{"formula": "aqueous-phase reaction between SiF3(NHSiH3) and H3PO4 giving SiF3(OP(O)(OH)2) and SiH3(NH2)", "case": "1 M in pure H2O, no dissociation, no explicit solvent waters", "xc": "ωB97M-V/C-PCM//B3LYP-D4", "remark": "checked against only a few measurements", "ΔG_rxn at 25 °C [kJ mol⁻¹]": -10.7}
{"formula": "H3PO4 + S(GeH3)(GeH2OH) → P(O)(OH)2(OGeH2OH) + SH(GeH3) (in water)", "case": "1 M in pure H2O, no dissociation, no explicit solvent waters", "xc": "LC-ωPBE-D3(BJ)/SMD//B3LYP-D4", "remark": "checked against only a few measurements", "ΔG_rxn at 25 °C [kJ mol⁻¹]": 2.7}
{"formula": "the aqueous reaction HF + Si(OH)3(OP(O)(OH)2) → H3PO4 + SiF(OH)3", "case": "undissociated molecules at 1 mol/L in pure water, no explicit solvent", "xc": "LC-ωPBE-D3(BJ)/SMD//B3LYP-D4", "remark": "checked against only a few measurements; the continuum hydrates HF too weakly", "ΔG_rxn at 25 °C [kJ mol⁻¹]": -38.6}
{"formula": "conversion of H2O2 + Mo(O)2(OH)(OMo(O)2(OH)) to Mo(O)2(OH)2 + Mo(O)2(OH)(OOH) in water", "case": "1 M in pure H2O, no dissociation, no explicit solvent waters", "xc": "ωB97M-V/C-PCM//B3LYP-D4", "remark": "checked against only a few measurements", "ΔG_rxn at 25 °C [kJ mol⁻¹]": 11.2}
{"formula": "the aqueous reaction H3PO4 + Ge(OH)3(NHGeH3) → P(O)(OH)2(OGe(OH)3) + GeH3(NH2)", "case": "undissociated molecules at 1 mol/L in pure water, no explicit solvent", "xc": "ωB97M-V/SMD//B3LYP-D4", "remark": "checked against only a few measurements", "ΔG_rxn at 25 °C [kJ mol⁻¹]": -8.3, "electronic energy of reaction [kJ mol⁻¹]": -16.4}
{"formula": "H2O + Si(OH)2(NHSiH3)2 → SiH3(NH2) + Si(OH)3(NHSiH3) (in water)", "case": "1 M in pure H2O, no dissociation, no explicit solvent waters", "xc": "r²SCAN-D4/SMD//B3LYP-D4", "remark": "checked against only a few measurements", "ΔG_rxn at 25 °C [kJ mol⁻¹]": -39.0}
{"formula": "HF + GeH3(GeH3) → GeH2F(GeH3) + H2 (in water)", "case": "1 M in pure H2O, no dissociation, no explicit solvent waters", "xc": "ωB97M-V/SMD//B3LYP-D4", "remark": "checked against only a few measurements; the continuum hydrates HF too weakly", "ΔG_rxn at 25 °C [kJ mol⁻¹]": -30.1, "electronic energy of reaction [kJ mol⁻¹]": -24.3}
{"formula": "H2O + SiH(OH)2(SiH3) → Si(OH)3(SiH3) + H2 (in water)", "case": "1 M in pure H2O, no dissociation, no explicit solvent waters", "xc": "ωB97M-V/C-PCM//B3LYP-D4", "remark": "checked against only a few measurements", "ΔG_rxn at 25 °C [kJ mol⁻¹]": -98.5}
{"formula": "HCl + In(OH)2(PH2)(H2O) → PH3 + InCl(OH)2(H2O) (in water)", "case": "1 M in pure H2O, no dissociation, no explicit solvent waters", "xc": "ωB97M-V/C-PCM//B3LYP-D4", "remark": "checked against only a few measurements", "ΔG_rxn at 25 °C [kJ mol⁻¹]": -64.1}
{"formula": "HCl + Zr(OH)3(NH2) → NH3 + ZrCl(OH)3 (in water)", "case": "1 M in pure H2O, no dissociation, no explicit solvent waters", "xc": "LC-ωPBE-D3(BJ)/SMD//B3LYP-D4", "remark": "checked against only a few measurements", "ΔG_rxn at 25 °C [kJ mol⁻¹]": -103.6}
{"formula": "HF + Ge(OH)3(OGeF3) → GeF4 + Ge(OH)4 (in water)", "case": "1 M in pure H2O, no dissociation, no explicit solvent waters", "xc": "ωB97M-V/SMD//B3LYP-D4", "remark": "checked against only a few measurements; the continuum hydrates HF too weakly", "ΔG_rxn at 25 °C [kJ mol⁻¹]": -7.0, "electronic energy of reaction [kJ mol⁻¹]": 3.6}
{"formula": "SiF(NH2)2(NHSiH3) + H2O2 → SiH3(NH2) + SiF(NH2)2(OOH) (in water)", "case": "1 M in pure H2O, no dissociation, no explicit solvent waters", "xc": "ωB97M-V/SMD//B3LYP-D4", "remark": "checked against only a few measurements", "ΔG_rxn at 25 °C [kJ mol⁻¹]": -17.9, "electronic energy of reaction [kJ mol⁻¹]": -13.6}
{"formula": "HF + SiH2(OH)(AsH2) → SiH2F(OH) + AsH3 (in water)", "case": "1 M in pure H2O, no dissociation, no explicit solvent waters", "xc": "r²SCAN-D4/SMD//B3LYP-D4", "remark": "checked against only a few measurements; the continuum hydrates HF too weakly", "ΔG_rxn at 25 °C [kJ mol⁻¹]": -114.0}
{"formula": "H2O2 + SiH4 → H2O + SiH3(OH) (in water)", "case": "1 M in pure H2O, no dissociation, no explicit solvent waters", "xc": "DLPNO-CCSD(T)/CBS//B3LYP-D4 plus ωB97M-V/SMD solvation", "remark": "checked against only a few measurements", "ΔG_rxn at 25 °C [kJ mol⁻¹]": -425.0}
{"formula": "SiF(OSiH3)3(aq) + H2SO4(aq) → SiF(OSiH3)2(OS(O)2(OH))(aq) + SiH3(OH)(aq)", "case": "1 M in pure H2O, no dissociation, no explicit solvent waters", "xc": "PBE0-D3(BJ)/SMD//B3LYP-D4", "remark": "checked against only a few measurements", "ΔG_rxn at 25 °C [kJ mol⁻¹]": 33.0}
{"formula": "H2O2 + Si(OH)3(OSiF3) → SiF3(OOH) + Si(OH)4 (in water)", "case": "1 M in pure H2O, no dissociation, no explicit solvent waters", "xc": "ωB97M-V/C-PCM//B3LYP-D4", "remark": "checked against only a few measurements", "ΔG_rxn at 25 °C [kJ mol⁻¹]": 40.9}
{"formula": "conversion of H2O + SiF3(OB(OH)2) to B(OH)3 + SiF3(OH) in water", "case": "1 M in pure H2O, no dissociation, no explicit solvent waters", "xc": "ωB97M-V/SMD//B3LYP-D4", "remark": "checked against only a few measurements", "ΔG_rxn at 25 °C [kJ mol⁻¹]": -14.6, "electronic energy of reaction [kJ mol⁻¹]": 1.0}
{"formula": "the aqueous reaction H3FO6Si4 (SMILES F[Si]12O[SiH]3O[SiH](O[SiH](O3)O1)O2) + H2O → H5FO7Si4 (SMILES O[SiH]1O[SiH]2O[SiH](O1)O[Si](O)(F)O2)", "case": "undissociated molecules at 1 mol/L in pure water, no explicit solvent", "xc": "LC-ωPBE-D3(BJ)/SMD//B3LYP-D4", "remark": "checked against only a few measurements", "ΔG_rxn at 25 °C [kJ mol⁻¹]": -59.0}
{"formula": "SiH2F2 + H2O → SiHF2(OH) + H2 (in water)", "case": "1 M in pure H2O, no dissociation, no explicit solvent waters", "xc": "PBE0-D3(BJ)/SMD//B3LYP-D4", "remark": "checked against only a few measurements", "ΔG_rxn at 25 °C [kJ mol⁻¹]": -89.7}
{"formula": "Si(OH)3(CH3)(aq) + H3PO4(aq) → Si(OH)2(CH3)(OP(O)(OH)2)(aq) + H2O(aq)", "case": "1 M in pure H2O, no dissociation, no explicit solvent waters", "xc": "DLPNO-CCSD(T)/CBS//B3LYP-D4 plus ωB97M-V/SMD solvation", "remark": "checked against only a few measurements", "ΔG_rxn at 25 °C [kJ mol⁻¹]": -1.1}
{"formula": "the aqueous reaction H2O2 + Si2H6 → H2O + SiH2(OH)(SiH3)", "case": "undissociated molecules at 1 mol/L in pure water, no explicit solvent", "xc": "r²SCAN-D4/SMD//B3LYP-D4", "remark": "checked against only a few measurements", "ΔG_rxn at 25 °C [kJ mol⁻¹]": -401.0}
{"formula": "SiHF3 + H2O2 → H2O + SiF3(OH) (in water)", "case": "1 M in pure H2O, no dissociation, no explicit solvent waters", "xc": "r²SCAN-D4/SMD//B3LYP-D4", "remark": "checked against only a few measurements", "ΔG_rxn at 25 °C [kJ mol⁻¹]": -442.3}
{"formula": "H2O2 + Si(OH)(GeH3)3 → H2O + Si(OH)(GeH3)2(OGeH3) (in water)", "case": "1 M in pure H2O, no dissociation, no explicit solvent waters", "xc": "PBE0-D3(BJ)/SMD//B3LYP-D4", "remark": "checked against only a few measurements", "ΔG_rxn at 25 °C [kJ mol⁻¹]": -423.2}
{"formula": "the aqueous reaction SiF2(OSiH3)2 + H2SO4 → SiF2(OSiH3)(OS(O)2(OH)) + SiH3(OH)", "case": "undissociated molecules at 1 mol/L in pure water, no explicit solvent", "xc": "r²SCAN-D4/SMD//B3LYP-D4", "remark": "checked against only a few measurements", "ΔG_rxn at 25 °C [kJ mol⁻¹]": 41.6}